Calculated properties

formula & symmetry & theory & result \\
\hline
Li$_8$CoO$_5$F & P1, triclinic & r2SCAN+U shifted to the HSE06 gap & long-wavelength refractive index 1.68; high-frequency dielectric constant ε$_∞$ 2.82; refractive index at 589 nm 1.72; birefringence in the long-wavelength limit 0.041; Δn at 589 nm 0.049; Abbe no. 24 \\
C8H7CdFO6 & P-1 & r2SCAN+rVV10 shifted to the HSE06 gap & long-wavelength refractive index 1.73; high-frequency dielectric constant ε$_∞$ 2.99; refractive index at 589 nm 1.77; birefringence in the long-wavelength limit 0.223; Δn at 589 nm 0.253; Abbe no. 26 \\
Na$_2$AgUS$_4$ & P2/m, monoclinic & r2SCAN shifted to the HSE06 gap & long-wavelength refractive index 2.58; high-frequency dielectric constant ε$_∞$ 6.64; refractive index at 589 nm 3.06; birefringence in the long-wavelength limit 0.535; Δn at 589 nm 0.994; lowest photon energy with direct absorption coefficient α$_{dir}$ ≥ 1 μm⁻¹ 1.28 eV \\
CsCmSe$_2$ & R$\bar{3}$m, rhombohedral & r2SCAN+rVV10 shifted to the HSE06 gap & long-wavelength refractive index 2.34; high-frequency dielectric constant ε$_∞$ 5.46; refractive index at 589 nm 2.51; birefringence in the long-wavelength limit 0.116; Δn at 589 nm 0.186; lowest photon energy with direct absorption coefficient α$_{dir}$ ≥ 1 μm⁻¹ 2.75 eV \\